Simulation summary

formula  symmetry  functional  volume [Å³/atom]
PbSi3C4  P3m1  AM05  12.2